[DFT (r2SCAN)] ScZr2Al3 (space group No. 74): shortest Zr–Al bond length = 2.97 Å, shortest Sc–Al bond length = 3.00 Å
[r2SCAN+U] BaSrPbMn2Al9O20 (space group No. 1): mean Ba Bader volume = 24.5 Å^3, mean Sr Bader volume = 17.8 Å^3, mean Pb Bader volume = 22.1 Å^3, mean Mn Bader volume = 7.2 Å^3, mean Al Bader volume = 3.5 Å^3, mean O Bader volume = 15.3 Å^3
[DFT (r2SCAN)] Pm6TeO12 (space group No. 148): effective mass of holes in the a–b plane = 2.9 m0, hole effective mass along c = 11 m0
[DFT (r2SCAN)] Ce5CmN6 (space group No. 12): total magnetization = 3.71 μB per formula unit, saturation magnetization = 0.22 T, spin polarization P at the Fermi energy = -70 %
[DFT (r2SCAN)] Ti2Ni2Al (space group No. 136): shortest Ti–Ni bond length = 2.44 Å, shortest Ni–Al bond length = 2.64 Å
[DFT (r2SCAN)] HoNiGa2 (space group No. 63): real part of the dielectric function at 633 nm = -4.8, imaginary dielectric function ε2(633 nm) = 24
[DFT (r2SCAN)] La4Zn3Al (space group No. 166): cell volume per atom = 26.8 A^3/atom
[DFT (r2SCAN)] Mn3Pd12Sn (space group No. 123): saturation magnetization = 0.71 T, spin polarization P at the Fermi energy = -31 %
[DFT (r2SCAN)] La6CoGe2S14 (space group No. 143): shortest Ge–S bond length = 2.18 Å, shortest Co–S bond length = 2.57 Å, shortest La–S bond length = 2.85 Å
[DFT (r2SCAN)] Ba3Pd3Au2 (space group No. 63): mean Ba Bader volume = 27.7 Å^3, mean Pd Bader volume = 28.8 Å^3, mean Au Bader volume = 29.2 Å^3
[r2SCAN+rVV10] KAuHfTe3 (space group No. 11): shortest Au–Te bond length = 2.71 Å, shortest Hf–Te bond length = 2.82 Å, shortest K–Te bond length = 3.47 Å
[DFT (r2SCAN)] LiCu3HfS4 (space group No. 215): CBM effective mass = 0.81 m0
[DFT (r2SCAN)] Pb4AlSb3O13 (space group No. 160): effective mass of holes in the a–b plane = 1.9 m0, hole effective mass along c = 16 m0
[hybrid DFT (HSE06)] Ag2Hg3US6 (space group No. 12): theoretical smallest direct band-gap energy Eg,dir = 1.28 eV, theoretical Eg (with SOC) = 0.90 eV, theoretical lowest direct energy gap with spin–orbit effects = 1.07 eV
[r2SCAN+rVV10] TiPtBi (space group No. 166): cell volume per atom = 23.2 A^3/atom
[DFT (r2SCAN)] ZrIr7 (space group No. 225): elastic tensor component C11 = 532 GPa, elastic tensor component C12 = 228 GPa, elastic tensor component C44 = 249 GPa
[DFT (r2SCAN)] AgMnO3 (space group No. 65): mean local plus induced spin moment per Mn atom = 2.24 Bohr magnetons
[r2SCAN+rVV10] C6H10N3O6PZn (space group No. 2): number of 3d electrons per zinc atom in filled states = 9.9, occupied Zn 3d band center relative to the valence band maximum = -4.15 eV, number of 2p electrons per carbon atom in filled states = 2.6, occupied C 2p band center relative to the valence band maximum = -5.22 eV, number of 3p electrons per phosphorus atom in filled states = 1.1, occupied P 3p band center relative to the valence band maximum = -5.32 eV
[DFT (r2SCAN)] Hf3Cu4Si6 (space group I4/mmm): K0 = 147 GPa
[DFT (r2SCAN)] PrPd3S4 (space group No. 223): ⟨q_Bader⟩(Pr) = 2.00 e, ⟨q_Bader⟩(Pd) = 0.30 e, ⟨q_Bader⟩(S) = -0.73 e
[DFT (r2SCAN)] Mg3Ga2Sn2 (space group No. 12): ⟨q_Bader⟩(Mg) = 1.53 e, ⟨q_Bader⟩(Ga) = -0.69 e, ⟨q_Bader⟩(Sn) = -1.60 e
[r2SCAN+U+rVV10 shifted to the HSE06 gap] TlBaMnCl5 (space group No. 15): n(589 nm) at 7° from c = 1.72, refractive index at 589 nm nearly normal to the bc plane = 1.75, refractive index along the b axis at 589 nm = 1.78
[r2SCAN+rVV10 shifted to the HSE06 gap] Cs5TlCl6 (space group No. 12): refractive index n (λ → ∞) = 1.65, high-frequency dielectric constant ε∞ = 2.74, refractive index n (λ = 589 nm) = 1.68, optical anisotropy Δn in the long-wavelength limit = 0.001, Δn(589 nm) = 0.001, Abbe value = 36
[DFT (r2SCAN)] ordered ScIn0.5Al0.5 (space group No. 139): ⟨q_Bader⟩(Sc) = 1.26 e, ⟨q_Bader⟩(In) = -1.49 e, ⟨q_Bader⟩(Al) = -1.02 e